Simulation summary

crystal  symmetry  system  method  remark  result  measured
rhombohedral Ga₂O₃  #160  -  r2SCAN  -  theoretical largest eigenvalue gap in the neighborhood of the Fermi level 2.608 eV; theoretical gap between the highest occupied and lowest unoccupied levels 2.608 eV  Ga2O3 (C2/m): band gap = 4.9 eV (bulk)
monoclinic ordered Sn₀.₂₅Ge₀.₁₈₇₅Si₀.₅₆₂₅  #6  neutral missing germanium atom (next to 2 Ge, 1 Si and 1 Sn), 32-site supercell, all Δμ = 0 relative to the elemental phases  r2SCAN  doubtful  energy of formation 1.89 eV  -
tetragonal CoRhSrSi₂  #119  neutral missing cobalt atom, supercell size: 25 atoms  HSE12s  -  DOS within ~0.4 eV of EF 0.294 states/eV per atom  -
orthorhombic NiRu₃Zr₂Si₃  #38  -  PBEsol+DMFT  -  highest long-lived on-site d-electron moment in the paramagnetic (PM) phase 0.122 μ_B; largest unscreened (instantaneous) d-shell local moment 1.470 μ_B; quasiparticle mass renormalization 1.152  -
AlGa₂Pd₂  -  (101̄0) thin film, around 11 Å in thickness, indices relative to the ordered structure's axes  PBEsol  -  DOS within ~0.2 eV of EF 0.395 states/eV per atom  -
Cu7Sn  Fm-3m  -  r2SCAN  -  cell length a 7.421 angstrom  -
trigonal InNb₆S₈  #143  neutral antisite indium on the sulfur sublattice (site 4 of 4), 30-site supercell, all Δμ = 0 relative to the elemental phases  r²SCAN+SOC  doubtful: it includes the strain energy of another functional's geometry  energy of formation 3.87 eV  -
tetragonal Al₂Ni₂TaGe  #139  -  PBEsol  doubtful: the cell and its end members may not have kept one structure  mixing energy relative to TaNi₂Al₃ and TaNi₂Ge₃ in the P4/mmm structure -42.83 meV atom⁻¹  -
orthorhombic Ga₆Mn  #63  neutral missing manganese atom, supercell size: 28 atoms  PBEsol+DMFT  -  highest long-lived on-site d-electron moment in the paramagnetic (PM) phase 0.682 μ_B; largest unscreened (instantaneous) d-shell local moment 2.121 μ_B  -
monoclinic ZnNa₂PH  #11  (010) slab, t_film = 9.9 Å  HSE12  doubtful: it includes the strain energy of another functional's geometry  γ_surf 0.54 J/m²  -
tetragonal Ga₂Mg₆Sr  #123  -  BEEF-vdW  -  DOS within ~0.4 eV of EF 0.397 states/eV per atom  -
tetragonal NiCu₂Mn  #123  -  PBEsol+DMFT  -  highest long-lived on-site d-electron moment in the paramagnetic (PM) phase 3.612 μ_B; largest unscreened (instantaneous) d-shell local moment 3.735 μ_B  -